Relaxed structures from a DFT study of these cases:
- a Si vacancy with added H near the interface of amorphous SiO2 on amorphous InGaZnO4
- a Si vacancy near the interface of amorphous SiO2 on amorphous InGaZnO4

They can include metastable forms and reference structures, such as a clean host or a free molecule. Learned potentials proposed many of the starting structures, and made any amorphous part.

A periodic cell (Ga20HIn20O150Si34Zn20, net moment 1 μB), relaxed in r2SCAN:
245
Lattice="11 0 0 0 11 0 0 0 26.3236" pbc="T T T"
O 7.606 9.99 0.133
Si 9.297 10.088 0.055
O 9.758 0.562 0.352
O 6.731 1.919 0.407
O 4.631 3.758 0.544
Zn 0.45 5.814 0.527
O 1.536 7.523 0.482
Zn 8.85 2.158 0.586
Ga 6.275 0.181 0.705
O 2.154 2.554 0.686
O 2.147 10.485 0.793
In 5.383 5.817 0.874
O 9.547 6.057 0.935
O 6.643 7.473 1.081
O 9.985 9.057 1.131
In 8.62 7.576 1.877
Ga 0.9 8.736 1.893
Zn 2.998 3.911 1.958
O 9.04 3.3 2.114
O 1.075 4.786 2.144
In 1.929 1.049 2.168
O 6.042 10.797 2.463
O 4.296 5.444 2.645
Zn 4.621 9.399 2.706
Ga 10.689 3.665 2.796
O 2.696 8.481 2.818
O 5.981 2.885 3.125
O 10.935 7.514 3.07
O 0.72 10.261 3.133
O 0.435 2.052 3.238
O 3.523 10.954 3.337
O 3.138 2.542 3.404
Zn 7.849 2.58 3.422
O 8.136 8.56 3.634
Zn 3.665 7.018 3.73
Ga 5.562 4.557 3.754
Zn 7.456 10.336 3.788
O 7.021 5.683 3.872
Zn 0.817 5.954 3.855
In 5.055 1.242 4.01
O 8.546 0.911 4.13
Ga 2.249 9.872 4.134
O 5.122 8.255 4.262
O 10.347 4.613 4.409
In 10.624 0.651 4.574
Zn 6.843 7.45 4.847
In 9.942 8.235 4.774
O 2.404 6.196 4.942
Ga 2.535 2.209 5.136
In 8.396 4.974 5.35
O 6.252 10.928 5.257
O 1.694 0.566 5.392
O 4.784 4.608 5.418
O 7.308 3.183 5.522
O 2.61 9.072 5.711
O 10.082 10.004 5.748
O 4.209 1.839 5.911
O 8.612 6.978 5.851
Zn 5.099 9.394 5.941
O 1.814 3.614 6.095
O 0.212 7.164 6.123
O 10.139 1.919 6.211
Zn 10.872 3.718 6.18
Ga 3.14 4.959 6.244
In 7.952 1.237 6.278
Ga 1.957 7.55 6.503
Ga 5.647 3.538 6.73
O 6.223 7.997 6.916
O 9.509 4.796 7.241
In 2.061 10.547 7.274
O 3.175 6.446 7.399
O 6.179 1.878 7.549
Ga 9.991 6.679 7.462
O 4.27 10.177 7.546
Ga 4.571 1.001 7.707
O 6.606 4.914 7.654
Zn 9.899 9.967 7.677
O 3.955 3.955 7.77
O 7.902 10.672 7.84
Zn 5.347 6.515 7.988
Ga 7.459 8.813 8.016
Zn 10.528 1.766 8.215
O 1.687 8.655 8.221
O 8.632 2.197 8.334
O 9.21 8.197 8.263
O 0.326 0.015 8.402
O 2.821 1.299 8.367
Ga 8.003 3.973 8.545
Ga 2.552 3.107 8.592
O 0.401 6.207 8.726
O 0.711 3.287 8.824
Ga 7.115 1.179 9.212
In 2.307 6.983 9.406
O 4.464 7.544 9.457
Ga 10.827 4.726 9.608
O 5.182 0.654 9.65
In 4.79 9.574 9.69
O 8.981 4.953 9.824
O 6.846 8.883 9.763
O 6.884 3.066 9.871
Zn 0.92 9.617 9.912
O 3.35 3.137 10.365
Zn 5.226 3.855 10.479
O 6.176 5.684 10.735
O 2.876 10.123 10.724
O 10.332 10.226 10.841
O 7.725 0.48 10.867
In 3.207 1.135 10.941
O 3.277 5.802 10.85
In 8.401 9.442 11.039
O 1.326 8.012 11.118
Ga 7.969 5.76 11.164
O 0.47 4.954 11.347
Ga 4.799 6.772 11.259
O 9.82 2.401 11.362
Zn 2.323 4.308 11.559
O 8.82 7.312 11.686
Ga 10.62 0.795 11.786
In 7.79 2.424 11.75
O 4.771 8.584 11.947
O 1.331 1.481 11.961
O 5.742 2.823 12.2
Zn 10.325 3.862 12.544
O 7.997 4.477 12.533
In 0.248 6.845 12.459
In 2.649 8.907 12.623
O 3.697 1.445 13.075
O 4.782 5.843 13.25
O 7.407 9.283 13.255
Ga 5.588 9.625 13.277
O 5.997 0.456 13.442
O 2.291 6.883 13.446
O 9.905 10.938 13.373
Si 5.206 1.917 13.456
O 2.578 4.218 13.484
Zn 8.444 7.682 13.633
O 10.304 5.471 13.731
O 10.325 8.291 13.735
O 1.347 10.025 13.79
Zn 7.941 0.089 13.948
In 1.885 2.139 13.934
In 6.422 4.606 13.935
Si 3.261 5.652 13.929
O 8.273 1.983 13.957
O 10.856 2.734 14.091
Si 10.805 9.789 14.143
O 4.117 9.348 14.379
O 5.469 2.92 14.696
O 7.996 6.235 14.845
Si 9.485 2.493 14.917
Si 9.425 5.43 15.089
O 8.947 3.928 15.472
O 3.507 5.671 15.525
O 10.318 9.964 15.706
O 2.196 1.84 15.882
Si 4.14 9.675 15.989
O 5.383 10.704 16.128
O 9.809 1.525 16.168
O 10.376 5.969 16.275
O 7.88 10.863 16.362
H 6.997 6.703 16.528
Si 9.505 0.006 16.625
O 2.81 10.349 16.585
O 4.542 8.349 16.787
Si 3.328 5.113 17.029
Si 2.478 0.875 17.106
O 6.314 6.372 17.123
Si 6.481 0.258 17.161
O 4.202 3.768 17.164
O 1.728 4.919 17.29
O 6.237 1.846 17.351
Si 0.273 5.603 17.564
Si 5.148 7.258 17.813
O 3.758 1.359 18.002
Si 4.87 2.533 17.954
O 1.229 0.826 18.131
O 3.951 6.189 18.084
O 0.516 7.049 18.248
O 9.847 10.762 18.171
O 10.403 4.618 18.508
O 6.454 10.509 18.591
O 8.617 7.909 18.918
Si 10.896 0.691 19.009
O 5.713 8.037 19.14
O 10.098 2.081 19.213
O 5.317 3.051 19.423
O 2.564 8.205 19.51
O 8.575 6.943 19.636
Si 10.257 3.589 19.742
Si 1.162 7.412 19.666
Si 5.858 9.554 19.757
O 4.35 9.966 20.197
O 0.244 0.03 20.429
O 3.063 3.922 20.398
O 1.433 6.048 20.467
O 0.178 8.387 20.503
O 0.578 3.589 20.656
Si 4.648 3.822 20.662
O 9.007 4.028 20.686
O 5.175 5.35 20.806
Si 3.324 8.87 20.783
Si 1.753 4.588 21.047
O 6.712 9.71 21.117
Si 0.611 9.733 21.312
O 4.051 7.69 21.64
O 2.197 9.636 21.654
O 4.92 3.012 22.029
Si 4.987 6.42 22.007
Si 8.771 3.926 22.283
O 6.476 6.93 22.325
O 7.494 2.998 22.574
O 1.902 4.76 22.638
O 6.039 0.781 22.738
O 10.832 9.808 22.702
Si 6.737 10.317 22.653
O 8.896 8.014 22.78
Si 6.057 2.371 22.979
O 10.128 3.401 22.979
O 8.51 5.389 22.988
O 8.32 10.576 22.961
Si 7.831 6.871 23.167
O 4.344 5.613 23.283
Si 9.413 9.457 23.35
O 6.098 9.318 23.729
Si 2.893 5.109 23.855
O 5.705 2.763 24.513
Si 10.558 3.449 24.549
O 2.953 3.749 24.747
O 2.331 6.402 24.669
O 0.74 2.374 24.778
O 7.547 6.932 24.769
O 9.636 9.417 24.938
O 2.815 9.131 25.038
O 2.991 0.967 25.081
O 10.897 4.949 25.115
O 9.133 3.183 25.311
Si 2.245 2.411 25.396
In 8.684 5.28 25.598
In 6.174 8.481 25.583
Si 2.734 7.619 25.67
Si 3.162 10.52 25.853
Si 5.924 3.201 26.06
O 4.287 7.308 26.136
O 6.832 4.564 26.196
O 4.775 10.337 26.283

A periodic cell (Ga20HIn20O150Si34Zn20, charge +1), relaxed in r2SCAN:
245
Lattice="11 0 0 0 11 0 0 0 26.3236" pbc="T T T"
O 4.759 10.322 -0.002
O 7.606 9.983 0.146
Si 9.299 10.095 0.058
O 9.753 0.565 0.385
O 6.723 1.916 0.417
Zn 0.445 5.815 0.524
O 1.542 7.514 0.491
Zn 8.842 2.164 0.582
O 4.631 3.761 0.55
Ga 6.274 0.176 0.708
O 2.153 2.545 0.694
O 2.123 10.462 0.805
In 5.385 5.815 0.867
O 9.54 6.059 0.936
O 6.628 7.483 1.095
O 9.994 9.059 1.129
Zn 3.009 3.905 1.949
In 8.613 7.591 1.853
Ga 0.913 8.751 1.875
O 9.053 3.296 2.122
O 1.082 4.785 2.146
In 1.927 1.046 2.171
O 6.047 10.801 2.473
O 4.309 5.447 2.65
Zn 4.625 9.401 2.696
Ga 10.7 3.665 2.8
O 2.718 8.484 2.819
O 5.992 2.884 3.141
O 10.962 7.524 3.069
O 0.726 10.261 3.145
O 0.454 2.059 3.262
O 3.525 10.957 3.339
O 3.151 2.545 3.409
Zn 7.858 2.575 3.416
O 8.148 8.563 3.625
Zn 3.678 7.019 3.729
Ga 5.568 4.558 3.758
Zn 0.836 5.959 3.837
Zn 7.463 10.338 3.789
O 7.027 5.682 3.88
In 5.057 1.241 4.009
O 8.552 0.914 4.141
Ga 2.26 9.866 4.133
O 5.134 8.262 4.269
O 10.358 4.619 4.413
In 10.633 0.65 4.579
Zn 6.856 7.455 4.835
In 9.956 8.238 4.759
O 2.413 6.199 4.946
Ga 2.54 2.21 5.135
In 8.408 4.979 5.345
O 6.26 10.933 5.262
O 1.701 0.568 5.403
O 4.793 4.612 5.423
O 7.319 3.193 5.537
O 2.614 9.075 5.715
O 10.076 10.004 5.745
O 8.623 6.984 5.842
O 4.215 1.84 5.913
Zn 5.111 9.396 5.942
O 1.826 3.613 6.11
O 0.219 7.181 6.126
O 10.149 1.923 6.213
Zn 10.881 3.722 6.175
Ga 3.15 4.961 6.247
In 7.959 1.243 6.278
Ga 1.966 7.548 6.498
Ga 5.659 3.544 6.733
O 6.231 8.001 6.926
O 9.517 4.805 7.241
In 2.069 10.549 7.274
O 3.177 6.448 7.405
Ga 9.996 6.689 7.455
O 4.278 10.18 7.546
O 6.185 1.882 7.552
Ga 4.576 1.005 7.702
O 6.612 4.923 7.66
Zn 9.909 9.969 7.672
O 3.964 3.958 7.775
O 7.911 10.679 7.837
Zn 5.362 6.521 8.002
Ga 7.467 8.824 8.016
Zn 10.536 1.77 8.213
O 1.695 8.665 8.231
O 8.641 2.202 8.329
O 9.214 8.203 8.259
O 0.332 0.019 8.399
O 2.826 1.299 8.365
Ga 8.014 3.979 8.542
Ga 2.555 3.106 8.581
O 0.408 6.218 8.723
O 0.717 3.295 8.824
Ga 7.122 1.189 9.211
In 2.312 6.993 9.406
O 4.465 7.557 9.459
O 5.183 0.658 9.649
Ga 10.833 4.738 9.602
In 4.795 9.583 9.689
O 8.989 4.959 9.825
O 6.848 8.898 9.759
O 6.897 3.072 9.863
Zn 0.917 9.617 9.915
O 3.352 3.139 10.355
Zn 5.236 3.851 10.475
O 6.169 5.691 10.701
O 2.888 10.133 10.732
O 3.278 5.812 10.848
O 10.326 10.228 10.83
O 7.728 0.482 10.859
In 3.215 1.145 10.947
In 8.395 9.45 11.048
O 1.338 8.018 11.125
Ga 7.957 5.762 11.153
O 0.483 4.959 11.34
Ga 4.803 6.776 11.261
O 9.818 2.4 11.353
Zn 2.336 4.308 11.552
O 8.774 7.328 11.669
Ga 10.616 0.794 11.787
In 7.788 2.425 11.754
O 1.331 1.479 11.956
O 4.78 8.586 11.95
O 5.73 2.775 12.152
Zn 10.341 3.855 12.527
O 7.97 4.484 12.521
In 0.299 6.833 12.483
In 2.662 8.918 12.628
O 3.697 1.449 13.08
O 4.806 5.841 13.246
O 7.403 9.284 13.258
Ga 5.587 9.626 13.295
Si 5.212 1.924 13.442
O 2.318 6.884 13.443
O 9.89 10.923 13.357
O 5.992 0.456 13.458
O 2.589 4.221 13.472
Zn 8.445 7.678 13.616
O 10.304 5.465 13.712
O 10.326 8.277 13.716
O 1.336 10.02 13.776
O 8.276 1.975 13.935
In 1.887 2.141 13.936
Si 3.285 5.647 13.927
Zn 7.929 0.084 13.987
In 6.463 4.649 13.989
O 10.856 2.732 14.077
Si 10.795 9.78 14.132
O 4.106 9.342 14.378
O 5.495 2.951 14.662
O 7.991 6.214 14.81
Si 9.483 2.485 14.9
Si 9.428 5.419 15.073
O 8.931 3.92 15.444
O 3.524 5.658 15.52
O 10.3 9.952 15.69
O 2.193 1.861 15.882
Si 4.116 9.671 15.994
O 9.806 1.515 16.148
O 5.376 10.68 16.129
O 10.362 5.96 16.265
O 7.87 10.864 16.341
Si 9.498 -0.001 16.616
O 2.785 10.364 16.563
H 7.051 6.774 16.677
O 4.484 8.346 16.804
Si 3.32 5.098 17.023
Si 2.461 0.886 17.104
O 6.275 6.382 17.087
Si 6.471 0.247 17.16
O 4.195 3.753 17.154
O 6.22 1.835 17.341
O 1.716 4.914 17.263
Si 0.263 5.593 17.559
Si 5.116 7.257 17.818
O 3.744 1.351 18.003
Si 4.858 2.523 17.957
O 1.204 0.839 18.117
O 3.939 6.169 18.083
O 0.503 7.037 18.244
O 9.834 10.759 18.16
O 10.396 4.602 18.495
O 6.457 10.499 18.588
Si 10.878 0.692 19.005
O 8.575 7.948 18.996
O 5.711 8.031 19.132
O 10.071 2.076 19.215
O 5.309 3.046 19.421
O 2.555 8.185 19.507
Si 10.248 3.584 19.741
O 8.604 6.937 19.655
Si 1.148 7.401 19.666
Si 5.852 9.548 19.756
O 4.339 9.955 20.18
O 0.236 0.025 20.418
O 3.06 3.927 20.397
O 1.409 6.037 20.471
O 0.166 8.384 20.494
O 0.575 3.573 20.645
Si 4.644 3.822 20.661
O 9.008 4.041 20.691
O 5.177 5.349 20.804
Si 3.314 8.861 20.776
Si 1.743 4.579 21.047
O 6.695 9.706 21.122
Si 0.602 9.729 21.303
O 4.047 7.687 21.637
O 2.188 9.629 21.645
O 4.917 3.015 22.03
Si 4.981 6.416 22.007
Si 8.769 3.928 22.287
O 6.467 6.928 22.336
O 7.493 2.998 22.576
O 1.891 4.745 22.64
O 6.031 0.784 22.741
O 10.824 9.808 22.694
Si 6.726 10.319 22.655
O 8.89 8.014 22.794
Si 6.055 2.373 22.979
O 10.128 3.403 22.982
O 8.505 5.387 23.01
O 8.309 10.575 22.961
Si 7.824 6.871 23.175
O 4.334 5.606 23.28
Si 9.408 9.463 23.349
O 6.085 9.327 23.739
Si 2.887 5.094 23.853
O 5.706 2.766 24.517
Si 10.555 3.442 24.551
O 2.95 3.735 24.75
O 2.326 6.383 24.679
O 0.732 2.364 24.79
O 7.539 6.934 24.78
O 9.638 9.438 24.939
O 2.813 9.118 25.047
O 2.983 0.951 25.102
O 10.893 4.94 25.125
O 9.125 3.179 25.309
Si 2.24 2.4 25.4
In 8.684 5.278 25.588
In 6.168 8.479 25.581
Si 2.734 7.604 25.67
Si 3.15 10.503 25.867
Si 5.923 3.2 26.062
O 4.289 7.299 26.135
O 6.837 4.559 26.212

A periodic cell (Ga20HIn20O150Si34Zn20, charge +1), relaxed in r2SCAN:
245
Lattice="11 0 0 0 11 0 0 0 26.3236" pbc="T T T"
O 4.777 10.315 0.032
Si 9.333 10.118 0.059
O 7.64 9.997 0.152
O 9.78 0.581 0.429
O 6.744 1.922 0.423
O 1.571 7.51 0.498
Zn 8.857 2.174 0.617
O 4.659 3.77 0.563
Zn 0.471 5.822 0.556
Ga 6.298 0.182 0.723
O 2.179 2.552 0.723
O 2.124 10.463 0.819
In 5.414 5.82 0.892
O 9.566 6.062 0.972
O 6.651 7.493 1.124
O 10.027 9.06 1.109
In 8.643 7.612 1.866
Ga 0.93 8.771 1.87
Zn 3.017 3.921 1.975
O 9.05 3.317 2.15
In 1.913 1.057 2.189
O 1.086 4.795 2.18
O 6.054 10.825 2.487
O 4.31 5.461 2.659
Zn 4.629 9.428 2.701
Ga 10.695 3.687 2.832
O 2.718 8.505 2.822
O 10.96 7.551 3.072
O 5.986 2.904 3.157
O 0.722 10.284 3.153
O 0.447 2.079 3.284
O 3.52 10.981 3.342
O 3.143 2.57 3.438
Zn 7.85 2.595 3.439
O 8.154 8.597 3.629
Zn 3.678 7.039 3.731
Ga 5.565 4.578 3.778
Zn 7.452 10.364 3.818
O 7.019 5.705 3.896
Zn 0.819 5.986 3.861
In 5.042 1.268 4.028
Ga 2.256 9.885 4.133
O 8.541 0.939 4.176
O 5.13 8.286 4.271
O 10.353 4.636 4.449
In 10.624 0.683 4.61
Zn 6.851 7.487 4.839
In 9.955 8.274 4.762
O 2.41 6.221 4.946
Ga 2.531 2.244 5.161
O 6.238 10.96 5.28
O 1.693 0.603 5.416
O 4.776 4.638 5.436
In 8.399 5.007 5.365
O 7.299 3.232 5.556
O 2.625 9.101 5.712
O 8.613 7.017 5.844
O 10.111 10.023 5.768
O 4.205 1.874 5.937
Zn 5.079 9.421 5.954
O 0.207 7.18 6.107
O 10.118 1.96 6.242
O 1.821 3.636 6.167
Zn 10.864 3.758 6.23
In 7.934 1.287 6.307
Ga 3.14 5.002 6.259
Ga 1.945 7.587 6.492
Ga 5.638 3.582 6.751
O 6.217 8.043 6.932
O 9.481 4.849 7.285
In 2.058 10.58 7.278
O 3.156 6.489 7.406
Ga 9.969 6.741 7.45
O 6.167 1.929 7.575
O 4.253 10.21 7.562
Ga 4.565 1.03 7.723
O 6.57 4.973 7.686
Zn 9.905 10.008 7.695
O 3.955 4.001 7.807
O 7.911 10.728 7.849
Zn 5.324 6.585 8.014
Ga 7.447 8.878 8.022
Zn 10.488 1.806 8.239
O 1.635 8.695 8.192
O 9.19 8.249 8.255
O 0.325 0.074 8.409
O 2.804 1.34 8.376
O 8.601 2.274 8.375
Ga 2.501 3.151 8.547
Ga 7.963 4.048 8.586
O 0.347 6.266 8.729
O 0.663 3.347 8.809
Ga 7.091 1.256 9.25
In 2.256 7.044 9.39
O 4.419 7.607 9.467
O 5.176 0.69 9.648
Ga 10.748 4.781 9.592
In 4.784 9.618 9.741
O 6.835 8.941 9.768
O 6.821 3.142 9.904
O 8.905 5.006 9.901
Zn 0.905 9.681 9.921
O 3.299 3.166 10.336
Zn 5.128 3.916 10.35
O 2.86 10.153 10.705
O 6.091 5.723 10.751
O 3.215 5.798 10.759
O 10.284 10.297 10.792
O 7.74 0.596 10.884
In 3.117 1.168 10.878
O 1.321 8.088 11.102
In 8.364 9.517 11.058
O 0.436 5.031 11.299
Ga 7.875 5.812 11.256
Ga 4.691 6.789 11.266
O 9.748 2.539 11.357
Zn 2.267 4.329 11.525
Ga 10.524 0.895 11.704
O 8.823 7.312 11.746
In 7.735 2.546 11.786
O 1.231 1.612 11.86
O 4.71 8.536 12.017
O 5.638 2.682 12.22
In 0.123 6.942 12.35
Zn 10.467 3.881 12.554
O 7.728 4.595 12.677
In 2.622 8.968 12.672
O 3.566 1.292 13.001
O 7.513 9.418 13.029
O 4.516 5.759 13.192
O 9.866 0.09 13.316
Si 5.077 1.689 13.438
O 2.131 6.913 13.446
O 5.877 0.271 13.513
O 2.359 4.202 13.455
Ga 5.647 9.312 13.483
O 10.233 5.539 13.645
O 10.363 8.447 13.64
In 5.966 4.364 13.735
Zn 8.466 7.804 13.73
O 1.328 10.252 13.699
Zn 7.864 0.182 13.823
In 1.787 2.048 13.903
Si 3.019 5.636 13.934
O 8.145 2.083 13.987
O 10.768 2.752 14.112
Si 10.791 9.947 14.063
O 6.491 7.746 14.416
O 3.997 9.336 14.44
O 5.22 2.707 14.687
Si 9.377 2.583 14.936
Si 9.799 5.413 15.184
O 5.934 6.837 15.327
O 8.823 6.719 15.433
O 8.938 4.07 15.469
O 3.303 5.608 15.53
O 10.344 10.103 15.631
O 2.138 2.07 15.87
Si 3.992 9.76 16.018
O 0.096 5.449 16.12
H 8.148 6.784 16.137
O 9.665 1.615 16.196
O 5.346 10.631 16.203
O 7.868 10.802 16.346
O 2.692 10.566 16.495
Si 9.476 0.058 16.592
O 6.492 7.176 16.673
O 4.499 3.796 17.025
Si 3.52 5.064 17.034
O 4.171 8.479 16.974
Si 2.419 1.075 17.077
Si 6.495 0.21 17.163
O 6.293 1.803 17.332
O 2.076 4.776 17.709
Si 0.566 5.362 17.652
Si 5.178 7.474 17.706
Si 4.958 2.539 17.917
O 4.339 6.135 17.945
O 3.736 1.486 17.953
O 1.179 1.041 18.114
O 9.88 10.773 18.117
O 0.544 6.882 18.222
O 10.536 4.455 18.503
O 6.496 10.551 18.637
Si 10.885 0.705 19
O 5.898 8.053 19.04
O 10.002 2.013 19.349
O 5.346 3.053 19.404
O 2.586 7.994 19.513
Si 1.127 7.302 19.661
Si 10.31 3.521 19.807
Si 5.905 9.547 19.753
O 4.348 9.833 20.104
O 3.128 3.997 20.434
O 0.159 8.353 20.414
O 0.331 10.973 20.354
O 1.291 5.966 20.54
O 0.659 3.451 20.685
Si 4.708 3.814 20.666
O 9.104 4.105 20.733
Si 3.342 8.744 20.741
O 5.309 5.312 20.836
Si 1.765 4.532 21.089
O 6.688 9.7 21.149
Si 0.632 9.673 21.246
O 4.11 7.621 21.627
O 2.213 9.519 21.596
O 4.958 2.977 22.02
Si 5.052 6.37 22.033
Si 8.819 3.945 22.319
O 6.513 6.925 22.395
O 7.535 3.011 22.565
O 10.861 9.783 22.639
O 1.918 4.707 22.68
Si 6.763 10.318 22.677
O 6.082 0.785 22.778
O 8.937 8.008 22.826
O 8.353 10.571 22.933
Si 6.103 2.378 22.988
O 10.168 3.402 23.016
O 8.545 5.386 23.072
Si 7.872 6.876 23.228
O 4.377 5.562 23.29
Si 9.457 9.472 23.338
O 6.135 9.332 23.77
Si 2.925 5.076 23.875
O 5.751 2.793 24.519
Si 10.59 3.438 24.587
O 2.373 6.381 24.681
O 0.764 2.356 24.821
O 2.986 3.727 24.784
O 7.594 6.953 24.831
O 9.697 9.505 24.926
O 3.017 0.951 25.134
O 2.84 9.118 25.065
O 10.93 4.934 25.164
O 9.157 3.176 25.338
Si 2.271 2.397 25.43
In 8.72 5.273 25.625
In 6.196 8.482 25.611
Si 2.765 7.599 25.681
Si 3.17 10.499 25.894
Si 5.949 3.211 26.073
O 4.32 7.298 26.148
O 6.866 4.567 26.233

A periodic cell (Ga20HIn20O150Si34Zn20, charge +1), relaxed in r2SCAN:
245
Lattice="11 0 0 0 11 0 0 0 26.3236" pbc="T T T"
O 4.733 10.332 0.03
O 7.598 10.01 0.15
Si 9.292 10.12 0.083
O 9.746 0.585 0.433
O 6.709 1.94 0.4
Zn 0.44 5.825 0.536
O 1.527 7.524 0.486
Zn 8.827 2.182 0.587
O 4.621 3.787 0.561
Ga 6.26 0.202 0.701
O 2.139 2.549 0.697
O 2.087 10.464 0.795
In 5.373 5.838 0.883
O 9.534 6.067 0.949
O 6.604 7.512 1.12
O 9.977 9.07 1.145
Zn 2.998 3.914 1.948
In 8.6 7.598 1.856
Ga 0.902 8.761 1.871
O 9.046 3.32 2.119
O 1.081 4.795 2.15
In 1.911 1.049 2.163
O 6.039 10.829 2.464
O 4.292 5.462 2.654
Zn 4.614 9.417 2.663
Ga 10.694 3.678 2.797
O 2.7 8.495 2.806
O 5.984 2.905 3.127
O 10.955 7.529 3.061
O 0.712 10.268 3.145
O 0.452 2.075 3.264
O 3.512 10.963 3.318
O 3.15 2.544 3.39
Zn 7.848 2.595 3.407
O 8.137 8.577 3.624
Zn 3.667 7.039 3.722
Ga 5.556 4.573 3.753
Zn 0.828 5.97 3.845
Zn 7.453 10.352 3.77
O 7.012 5.703 3.871
In 5.042 1.257 3.986
O 8.547 0.928 4.114
Ga 2.253 9.874 4.125
O 5.122 8.285 4.235
O 10.343 4.634 4.404
In 10.625 0.657 4.565
In 9.953 8.256 4.742
Zn 6.842 7.475 4.821
O 2.409 6.219 4.944
Ga 2.521 2.212 5.112
O 6.25 10.952 5.238
In 8.397 4.996 5.326
O 1.691 0.566 5.395
O 4.776 4.619 5.414
O 7.314 3.209 5.522
O 2.627 9.085 5.704
O 10.055 10.018 5.732
O 8.63 6.997 5.837
O 4.194 1.84 5.893
Zn 5.091 9.419 5.908
O 1.797 3.633 6.032
O 0.225 7.209 6.106
In 7.957 1.252 6.24
O 10.144 1.917 6.206
Zn 10.864 3.717 6.161
Ga 3.124 4.953 6.231
Ga 1.975 7.559 6.49
Ga 5.636 3.551 6.721
O 6.225 8.008 6.864
O 9.509 4.813 7.223
In 2.063 10.551 7.269
O 3.193 6.449 7.391
Ga 9.995 6.705 7.423
O 6.168 1.88 7.512
O 4.284 10.174 7.536
O 6.588 4.945 7.626
Ga 4.56 1 7.67
O 3.929 3.945 7.746
Zn 9.9 9.98 7.655
O 7.891 10.677 7.787
Zn 5.314 6.537 7.905
Ga 7.46 8.815 7.969
Zn 10.528 1.766 8.217
O 9.213 8.214 8.248
O 1.716 8.661 8.213
O 8.63 2.216 8.296
O 0.321 0.008 8.409
O 2.825 1.288 8.36
Ga 7.994 3.997 8.491
Ga 2.578 3.087 8.626
O 0.412 6.22 8.675
O 0.733 3.29 8.788
Ga 7.105 1.17 9.126
In 2.312 6.984 9.401
O 4.496 7.551 9.43
Ga 10.824 4.735 9.538
O 5.189 0.656 9.628
O 6.861 8.858 9.716
In 4.82 9.581 9.69
O 6.87 3.091 9.803
O 8.979 4.928 9.793
Zn 0.95 9.61 9.909
O 3.389 3.12 10.392
Zn 5.272 3.824 10.611
O 7.783 0.463 10.721
O 2.937 10.106 10.74
O 3.315 5.803 10.828
O 6.198 5.641 10.912
O 10.387 10.161 10.908
In 3.306 1.113 10.985
In 8.433 9.412 10.976
O 1.346 8.004 11.089
Ga 8.015 5.69 11.203
Ga 4.822 6.809 11.2
O 9.943 2.3 11.321
O 0.469 4.964 11.264
In 7.905 2.386 11.549
Zn 2.308 4.332 11.506
O 8.897 7.211 11.708
Ga 10.734 0.723 11.848
O 1.441 1.404 11.996
O 4.779 8.517 12.027
O 5.892 2.601 12.154
In 0.119 6.885 12.369
Zn 10.401 3.811 12.485
O 8.224 4.323 12.469
In 2.656 8.891 12.655
O 7.528 9.382 12.899
O 3.789 1.465 13.119
O 4.588 5.917 13.312
O 2.522 4.221 13.43
O 2.124 6.902 13.44
O 9.934 10.964 13.444
Si 5.331 1.829 13.473
Ga 5.681 9.413 13.472
O 6.026 0.34 13.609
O 10.571 5.364 13.736
Zn 8.318 7.685 13.713
Zn 7.973 0.112 13.751
O 10.225 8.249 13.751
O 1.282 9.941 13.795
O 8.319 2.04 14.029
In 1.991 2.149 13.954
O 10.94 2.604 13.998
Si 3.033 5.671 13.962
H 5.118 6.387 13.975
Si 10.751 9.72 14.188
In 7.209 4.076 14.309
O 4.013 9.439 14.406
O 6.535 8.104 14.648
O 5.612 2.887 14.68
O 8.219 5.973 14.781
Si 9.661 2.365 14.922
Si 9.709 5.365 15.087
O 9.192 3.838 15.511
O 3.28 5.705 15.546
O 5.829 7.175 15.452
O 10.237 9.847 15.744
O 2.15 2.258 15.95
Si 3.961 9.865 15.989
O 9.932 1.403 16.165
O 10.616 5.92 16.275
O 5.332 10.689 16.252
O 2.673 10.739 16.38
O 7.871 10.893 16.486
Si 9.496 10.926 16.681
O 6.317 7.324 16.81
O 3.988 8.609 16.999
Si 2.41 1.185 17.099
O 4.345 3.882 17.103
Si 3.367 5.163 17.064
Si 6.459 0.293 17.224
O 6.236 1.899 17.347
O 1.835 4.935 17.556
Si 0.354 5.605 17.672
Si 4.968 7.604 17.779
O 3.72 1.535 18.011
Si 4.904 2.631 17.957
O 4.118 6.256 18.005
O 1.183 1.074 18.138
O 9.918 10.746 18.216
O 0.496 7.073 18.329
O 10.402 4.62 18.53
O 6.405 10.662 18.711
Si 10.891 0.768 19.035
O 5.671 8.175 19.129
O 9.997 2.098 19.28
O 5.337 3.158 19.425
O 2.557 8.168 19.626
Si 10.24 3.609 19.78
Si 1.113 7.443 19.76
Si 5.811 9.662 19.83
O 4.294 10.014 20.287
O 0.335 0.108 20.429
O 3.068 4.038 20.378
O 0.138 8.468 20.54
O 1.309 6.076 20.583
O 0.59 3.568 20.654
Si 4.647 3.904 20.669
O 9.016 4.121 20.724
O 5.192 5.42 20.848
Si 3.3 8.89 20.881
Si 1.73 4.605 21.07
O 6.673 9.751 21.187
Si 0.597 9.809 21.341
O 4.058 7.734 21.739
O 2.163 9.644 21.744
O 4.895 3.062 22.023
Si 4.993 6.457 22.073
Si 8.762 3.978 22.313
O 6.478 6.971 22.401
O 7.47 3.063 22.579
O 1.913 4.717 22.663
O 10.777 9.934 22.702
Si 6.69 10.371 22.714
O 6.004 0.84 22.764
O 8.894 8.071 22.824
Si 6.032 2.432 22.981
O 10.118 3.425 22.992
O 8.265 10.625 23.043
O 8.519 5.432 23.06
Si 7.843 6.921 23.222
O 4.348 5.615 23.326
Si 9.392 9.527 23.382
O 6.027 9.386 23.788
Si 2.894 5.094 23.876
O 5.684 2.826 24.516
Si 10.549 3.45 24.561
O 2.317 6.388 24.682
O 0.724 2.368 24.788
O 2.948 3.739 24.776
O 7.563 6.987 24.826
O 2.804 9.125 25.045
O 9.659 9.48 24.964
O 2.974 0.956 25.105
O 10.891 4.944 25.143
O 9.115 3.188 25.311
Si 2.229 2.403 25.405
In 8.683 5.288 25.602
In 6.151 8.5 25.607
Si 2.721 7.612 25.671
Si 3.131 10.508 25.87
Si 5.909 3.233 26.066
O 4.275 7.311 26.142
O 6.827 4.588 26.222
